PBE+D3(BJ) gives Al1 Ga2 Li3 O1 S5 in Cm (remark: doubtful: it includes the strain energy of another functional's geometry) a formation energy per atom of -1.26 eV atom⁻¹. vdW-DF-cx predicts that W2S3Se in Pm (remark: doubtful: it includes the strain energy of another functional's geometry) has a formation energy per atom of -0.89 eV atom⁻¹. SevenNet-0 (machine-learned potential) predicts that ordered Sn0.5Si0.25Ge0.25O2 in P1 has a formation energy per atom of -1.78 eV atom⁻¹. PW91 predicts that Pd5 Pt1 Si3 in Amm2 (remark: doubtful: it includes the strain energy of another functional's geometry) has a formation energy per atom of -0.67 eV atom⁻¹.